{"formula": "amorphous C31N28Si24H17 at 2.571 g/cm³", "xc": "r2SCAN+rVV10", "remark": "a learned potential made the glass; this method failed its lab check; its conductivities tend to be low", "Allen-Feldman thermal conductivity (100 K) [W/(m K)]": 0.436, "Allen-Feldman thermal conductivity (150 K) [W/(m K)]": 0.704, "Allen-Feldman thermal conductivity (200 K) [W/(m K)]": 0.908, "Allen-Feldman thermal conductivity (250 K) [W/(m K)]": 1.06, "Allen-Feldman thermal conductivity (400 K) [W/(m K)]": 1.31, "Allen-Feldman thermal conductivity (500 K) [W/(m K)]": 1.39}
{"formula": "a-As–Te–S (22 at.% As, 49 at.% Te and 29 at.% S)", "xc": "r2SCAN+rVV10", "remark": "a learned potential made the glass; this method failed its lab check; its conductivities tend to be low", "Allen-Feldman thermal conductivity (100 K) [W/(m K)]": 0.129, "Allen-Feldman thermal conductivity (150 K) [W/(m K)]": 0.135, "Allen-Feldman thermal conductivity (200 K) [W/(m K)]": 0.138, "Allen-Feldman thermal conductivity (250 K) [W/(m K)]": 0.139, "Allen-Feldman thermal conductivity (400 K) [W/(m K)]": 0.141, "Allen-Feldman thermal conductivity (500 K) [W/(m K)]": 0.141}
{"formula": "a-HfSiTaOx (Hf:Si:Ta = 55:36:9)", "xc": "r2SCAN+rVV10", "remark": "a learned potential made the glass; this method failed its lab check; its conductivities tend to be low", "Allen-Feldman thermal conductivity (600 K) [W/(m K)]": 0.718}
{"formula": "a-TaBaSiOx (Ta:Ba:Si = 59:23:18)", "xc": "r2SCAN+rVV10", "remark": "a learned potential made the glass; this method failed its lab check; its conductivities tend to be low", "Allen-Feldman thermal conductivity (100 K) [W/(m K)]": 0.311, "Allen-Feldman thermal conductivity (150 K) [W/(m K)]": 0.403, "Allen-Feldman thermal conductivity (200 K) [W/(m K)]": 0.469, "Allen-Feldman thermal conductivity (250 K) [W/(m K)]": 0.518, "Allen-Feldman thermal conductivity (400 K) [W/(m K)]": 0.603, "Allen-Feldman thermal conductivity (500 K) [W/(m K)]": 0.632}
{"formula": "a-TaAlGeOx (Ta:Al:Ge = 51:26:23)", "xc": "r2SCAN+rVV10", "remark": "a learned potential made the glass; this method failed its lab check; its conductivities tend to be low", "Allen-Feldman thermal conductivity (100 K) [W/(m K)]": 0.348, "Allen-Feldman thermal conductivity (150 K) [W/(m K)]": 0.468, "Allen-Feldman thermal conductivity (200 K) [W/(m K)]": 0.554, "Allen-Feldman thermal conductivity (250 K) [W/(m K)]": 0.618, "Allen-Feldman thermal conductivity (400 K) [W/(m K)]": 0.732, "Allen-Feldman thermal conductivity (500 K) [W/(m K)]": 0.772}
{"formula": "a-SiAlTiOx (Si:Al:Ti = 50:36:14)", "xc": "r2SCAN+rVV10", "remark": "a learned potential made the glass; this method failed its lab check; its conductivities tend to be low", "Allen-Feldman thermal conductivity (100 K) [W/(m K)]": 0.470, "Allen-Feldman thermal conductivity (150 K) [W/(m K)]": 0.673, "Allen-Feldman thermal conductivity (200 K) [W/(m K)]": 0.818, "Allen-Feldman thermal conductivity (250 K) [W/(m K)]": 0.923, "Allen-Feldman thermal conductivity (400 K) [W/(m K)]": 1.11, "Allen-Feldman thermal conductivity (500 K) [W/(m K)]": 1.17}
{"formula": "a-Si-Sr-Al-O-N (cation ratio Si:Sr:Al = 65:21:14, N/(N+O) = 0.4)", "xc": "r2SCAN+rVV10", "remark": "a learned potential made the glass; this method failed its lab check; its conductivities tend to be low", "Allen-Feldman thermal conductivity (600 K) [W/(m K)]": 0.973}
{"formula": "a-B0.5N0.5:H (24 at.% H, mass density 3.210 g cm⁻³)", "xc": "r2SCAN+rVV10", "remark": "a learned potential made the glass; the glass is under strong stress; this method failed its lab check; its conductivities tend to be low", "Allen-Feldman thermal conductivity (100 K) [W/(m K)]": 0.501, "Allen-Feldman thermal conductivity (150 K) [W/(m K)]": 0.975, "Allen-Feldman thermal conductivity (200 K) [W/(m K)]": 1.45, "Allen-Feldman thermal conductivity (250 K) [W/(m K)]": 1.88, "Allen-Feldman thermal conductivity (400 K) [W/(m K)]": 2.83, "Allen-Feldman thermal conductivity (500 K) [W/(m K)]": 3.22}
{"formula": "a-Si-Al-Zr-O-N (cation ratio Si:Al:Zr = 79:12:9, N/(N+O) = 0.66)", "xc": "r2SCAN+rVV10", "remark": "a learned potential made the glass; this method failed its lab check; its conductivities tend to be low", "Allen-Feldman thermal conductivity (100 K) [W/(m K)]": 0.443, "Allen-Feldman thermal conductivity (150 K) [W/(m K)]": 0.700, "Allen-Feldman thermal conductivity (200 K) [W/(m K)]": 0.897, "Allen-Feldman thermal conductivity (250 K) [W/(m K)]": 1.05, "Allen-Feldman thermal conductivity (400 K) [W/(m K)]": 1.31, "Allen-Feldman thermal conductivity (500 K) [W/(m K)]": 1.40}
{"formula": "amorphous Ge5Te88Se7", "xc": "r2SCAN+rVV10", "remark": "a learned potential made the glass; this method failed its lab check; its conductivities tend to be low", "Allen-Feldman thermal conductivity (100 K) [W/(m K)]": 0.139, "Allen-Feldman thermal conductivity (150 K) [W/(m K)]": 0.143, "Allen-Feldman thermal conductivity (200 K) [W/(m K)]": 0.145, "Allen-Feldman thermal conductivity (250 K) [W/(m K)]": 0.146, "Allen-Feldman thermal conductivity (400 K) [W/(m K)]": 0.147, "Allen-Feldman thermal conductivity (500 K) [W/(m K)]": 0.147}
{"formula": "a-In-Ga-Sn-O (cation ratio In:Ga:Sn = 61:29:10)", "xc": "r2SCAN+rVV10", "remark": "a learned potential made the glass; this method failed its lab check; its conductivities tend to be low", "Allen-Feldman thermal conductivity (100 K) [W/(m K)]": 0.430, "Allen-Feldman thermal conductivity (150 K) [W/(m K)]": 0.565, "Allen-Feldman thermal conductivity (200 K) [W/(m K)]": 0.658, "Allen-Feldman thermal conductivity (250 K) [W/(m K)]": 0.721, "Allen-Feldman thermal conductivity (400 K) [W/(m K)]": 0.818, "Allen-Feldman thermal conductivity (500 K) [W/(m K)]": 0.846}
{"formula": "a-Ge–Sb–Se–S (7 at.% Ge, 33 at.% Sb, 10 at.% Se and 50 at.% S)", "xc": "r2SCAN+rVV10", "remark": "a learned potential made the glass; this method failed its lab check; its conductivities tend to be low", "Allen-Feldman thermal conductivity (100 K) [W/(m K)]": 0.153, "Allen-Feldman thermal conductivity (150 K) [W/(m K)]": 0.169, "Allen-Feldman thermal conductivity (200 K) [W/(m K)]": 0.176, "Allen-Feldman thermal conductivity (250 K) [W/(m K)]": 0.181, "Allen-Feldman thermal conductivity (400 K) [W/(m K)]": 0.186, "Allen-Feldman thermal conductivity (500 K) [W/(m K)]": 0.187}
{"formula": "a-SbSe (atomic ratio Sb:Se = 25:75)", "xc": "r2SCAN+rVV10", "remark": "a learned potential made the glass; this method failed its lab check; its conductivities tend to be low", "Allen-Feldman thermal conductivity (100 K) [W/(m K)]": 0.139, "Allen-Feldman thermal conductivity (150 K) [W/(m K)]": 0.146, "Allen-Feldman thermal conductivity (200 K) [W/(m K)]": 0.148, "Allen-Feldman thermal conductivity (250 K) [W/(m K)]": 0.150, "Allen-Feldman thermal conductivity (400 K) [W/(m K)]": 0.151, "Allen-Feldman thermal conductivity (500 K) [W/(m K)]": 0.152}
{"formula": "a-Ag–Si–Sb–Se (24 at.% Ag, 10 at.% Si, 13 at.% Sb and 53 at.% Se)", "xc": "r2SCAN+rVV10", "remark": "a learned potential made the glass; this method failed its lab check; its conductivities tend to be low", "Allen-Feldman thermal conductivity (100 K) [W/(m K)]": 0.165, "Allen-Feldman thermal conductivity (150 K) [W/(m K)]": 0.176, "Allen-Feldman thermal conductivity (200 K) [W/(m K)]": 0.181, "Allen-Feldman thermal conductivity (250 K) [W/(m K)]": 0.183, "Allen-Feldman thermal conductivity (400 K) [W/(m K)]": 0.186, "Allen-Feldman thermal conductivity (500 K) [W/(m K)]": 0.186}
{"formula": "a-Ge–Te–Se (37 at.% Ge, 14 at.% Te and 49 at.% Se)", "xc": "r2SCAN+rVV10", "remark": "a learned potential made the glass; this method failed its lab check; its conductivities tend to be low", "Allen-Feldman thermal conductivity (100 K) [W/(m K)]": 0.137, "Allen-Feldman thermal conductivity (150 K) [W/(m K)]": 0.146, "Allen-Feldman thermal conductivity (200 K) [W/(m K)]": 0.150, "Allen-Feldman thermal conductivity (250 K) [W/(m K)]": 0.152, "Allen-Feldman thermal conductivity (400 K) [W/(m K)]": 0.154, "Allen-Feldman thermal conductivity (500 K) [W/(m K)]": 0.155}
{"formula": "amorphous Si93Al7 oxynitride with 93% N", "xc": "r2SCAN+rVV10", "remark": "a learned potential made the glass; this method failed its lab check; its conductivities tend to be low", "Allen-Feldman thermal conductivity (600 K) [W/(m K)]": 1.85}
{"formula": "a-SiCN (atomic ratio Si:C:N = 64:10:26, mass density 2.445 g cm⁻³)", "xc": "r2SCAN+rVV10", "remark": "a learned potential made the glass; this method failed its lab check; its conductivities tend to be low", "Allen-Feldman thermal conductivity (600 K) [W/(m K)]": 1.00}
{"formula": "a-SiC (atomic ratio Si:C = 62:38, mass density 2.280 g cm⁻³)", "xc": "r2SCAN+rVV10", "remark": "a learned potential made the glass; this method failed its lab check; its conductivities tend to be low", "Allen-Feldman thermal conductivity (600 K) [W/(m K)]": 0.891}
{"formula": "a-Si-Y-Al-O-N (cation ratio Si:Y:Al = 68:20:12, N/(N+O) = 0.6)", "xc": "r2SCAN+rVV10", "remark": "a learned potential made the glass; this method failed its lab check; its conductivities tend to be low", "Allen-Feldman thermal conductivity (100 K) [W/(m K)]": 0.412, "Allen-Feldman thermal conductivity (150 K) [W/(m K)]": 0.627, "Allen-Feldman thermal conductivity (200 K) [W/(m K)]": 0.791, "Allen-Feldman thermal conductivity (250 K) [W/(m K)]": 0.913, "Allen-Feldman thermal conductivity (400 K) [W/(m K)]": 1.13, "Allen-Feldman thermal conductivity (500 K) [W/(m K)]": 1.20}
{"formula": "amorphous Sb39Ge22Te39", "xc": "r2SCAN+rVV10", "remark": "a learned potential made the glass; this method failed its lab check; its conductivities tend to be low", "Allen-Feldman thermal conductivity (600 K) [W/(m K)]": 0.158}
{"formula": "a-Ge–Sb–Se–S (39 at.% Ge, 12 at.% Sb, 27 at.% Se and 22 at.% S)", "xc": "r2SCAN+rVV10", "remark": "a learned potential made the glass; this method failed its lab check; its conductivities tend to be low", "Allen-Feldman thermal conductivity (100 K) [W/(m K)]": 0.170, "Allen-Feldman thermal conductivity (150 K) [W/(m K)]": 0.184, "Allen-Feldman thermal conductivity (200 K) [W/(m K)]": 0.190, "Allen-Feldman thermal conductivity (250 K) [W/(m K)]": 0.193, "Allen-Feldman thermal conductivity (400 K) [W/(m K)]": 0.197, "Allen-Feldman thermal conductivity (500 K) [W/(m K)]": 0.197}
{"formula": "a-AlZrOx (Al:Zr = 60:40)", "xc": "r2SCAN+rVV10", "remark": "a learned potential made the glass; this method failed its lab check; its conductivities tend to be low", "Allen-Feldman thermal conductivity (600 K) [W/(m K)]": 1.39}
{"formula": "a-Si-La-O-N (cation ratio Si:La = 61:39, N/(N+O) = 0.2)", "xc": "r2SCAN+rVV10", "remark": "a learned potential made the glass; this method failed its lab check; its conductivities tend to be low", "Allen-Feldman thermal conductivity (600 K) [W/(m K)]": 0.780}
{"formula": "a-YAlHfOx (Y:Al:Hf = 72:15:13)", "xc": "r2SCAN+rVV10", "remark": "a learned potential made the glass; this method failed its lab check; its conductivities tend to be low", "Allen-Feldman thermal conductivity (600 K) [W/(m K)]": 1.03}